Simulation summary

rutile TiO2, rhodium at the titanium position, net magnetization 1 μB (q = 0), 0 μB (q = -1) by HISS (remark: depends on the cell's size; the host also self-traps holes; such values missed their lab check) → vertical emission energy if radiative (hole capture at charge -1) 0.76 eV, vertical photoionization energy (hole release from charge 0) 2.32 eV
α-Al2O3, tungsten at an interstitial site, net magnetization 1 μB (q = +1), 0 μB (q = 0) by DFT-HSE06 (remark: such energies were too low in their lab check) → vertical emission energy if radiative (electron capture at charge +1) 0.81 eV, vertical photoionization energy (electron release from charge 0) 3.00 eV, vertical emission energy if radiative (hole capture at charge 0) 5.12 eV, vertical photoionization energy (hole release from charge +1) 7.30 eV
wurtzite AlN (space group P6_3mc), carbon at the aluminum position, net spin moment: 1 μB for charge -2, 0 μB for charge -3, metastable defect configuration for charge -2 by DD-r²SCAN (remark: one charge is never the lowest (negative U); such values missed their lab check) → vertical emission energy if radiative (electron capture at charge -2) 0.32 eV, vertical photoionization energy (electron release from charge -3) 2.47 eV, vertical emission energy if radiative (hole capture at charge -3) 4.17 eV, vertical photoionization energy (hole release from charge -2) 6.32 eV
InGaZnO4 (space group P2/m), N on O's site next to Sn on In's site, with its cations ordered, on the In site with 6 O neighbours at a mean 2.19 Å and the O site with 3 In + 1 Zn neighbours at a mean 2.12 Å, net spin 2 μB at charge +2 and 1 μB at charge +1, in a metastable form at charge +1 by HISS (remark: one charge is never the lowest (negative U); the pair isn't bound at some charges; such values missed their lab check) → vertical emission energy if radiative (electron capture at charge +2) 1.77 eV, vertical photoionization energy (hole release from charge +2) 2.28 eV
zincite (ZnO), arsenic at the oxygen position, net magnetization 1 μB (q = +4), 0 μB (q = +3) by DFT-r2SCAN (remark: it has rearranged away from the named sites; one charge is never the lowest (negative U); the same atoms are lower as another defect; an unsure charge correction; one charge would lose its carrier to a band; such energies were too low in their lab check) → vertical emission energy if radiative (electron capture at charge +4) 0.76 eV, vertical photoionization energy (hole release from charge +4) 0.50 eV
β-Si3N4, carbon at the nitrogen position next to boron at the silicon position, on N bonded to 3 Si at 1.73 Å on average, magnetization 1 μB per cell at charge +1 and 0 μB per cell at charge 0 by DFT-HSE06 (remark: such energies were too low in their lab check) → vertical emission energy if radiative (electron capture at charge +1) 3.03 eV, vertical photoionization energy (hole release from charge +1) 2.74 eV
sinoite (Si2N2O), nickel at the silicon position, net magnetization 5 μB (q = +1), 4 μB (q = 0) by DFT-r2SCAN (remark: the spin is unsure; one charge would lose its carrier to a band; such energies were too low in their lab check) → vertical emission energy if radiative (electron capture at charge +1) 5.16 eV, vertical photoionization energy (hole release from charge +1) 0.47 eV
wurtzite GaN (space group P6_3mc), manganese at the gallium position next to fluorine at the nitrogen position, net magnetization 4 μB (q = +2), 5 μB (q = +1) by DFT-HSE06 (remark: such energies were too low in their lab check) → vertical emission energy if radiative (electron capture at charge +2) 1.70 eV, vertical photoionization energy (electron release from charge +1) 3.19 eV, vertical photoionization energy (hole release from charge +2) 1.51 eV
beta-Ga2O3 (space group C2/m), Sn on Ga's site next to a vacancy of O, on the Ga site with 4 O neighbours at a mean 1.84 Å and the O site with 3 Ga neighbours at a mean 1.91 Å, net spin 1 μB at charge +2 and 0 μB at charge +1, in a metastable form at charge +2 by DD-r²SCAN (remark: one charge is never the lowest (negative U); the pair isn't bound at some charges; such values missed their lab check) → vertical emission energy if radiative (electron capture at charge +2) 2.55 eV, vertical photoionization energy (electron release from charge +1) 4.71 eV
zinc-blende GaP (space group F-43m), osmium at the gallium position, net magnetization 2 μB (q = -1), 3 μB (q = -2) by HISS (remark: the spin is unsure; such values missed their lab check) → vertical emission energy if radiative (electron capture at charge -1) 0.18 eV, vertical photoionization energy (electron release from charge -2) 0.52 eV, vertical emission energy if radiative (hole capture at charge -2) 2.02 eV, vertical photoionization energy (hole release from charge -1) 2.36 eV
diamond cubic Si, carbon at an interstitial site next to a zinc substitutional, net magnetization 1 μB (q = +1), 0 μB (q = 0) by HISS (remark: it has rearranged away from the named sites; the same atoms are lower as another defect; such values missed their lab check) → vertical emission energy if radiative (electron capture at charge +1) 0.55 eV, vertical photoionization energy (electron release from charge 0) 1.16 eV, vertical emission energy if radiative (hole capture at charge 0) 0.26 eV, vertical photoionization energy (hole release from charge +1) 0.88 eV
4H-SiC, carbon-site vacancy next to germanium at the silicon position, at the h site of Si and the k site of C, spin moment 1 μB in charge state +1 and 0 μB in charge state 0 by DFT-r2SCAN (remark: such energies were too low in their lab check) → vertical emission energy if radiative (electron capture at charge +1) 0.60 eV, vertical photoionization energy (electron release from charge 0) 1.84 eV, vertical emission energy if radiative (hole capture at charge 0) 0.76 eV, vertical photoionization energy (hole release from charge +1) 2.01 eV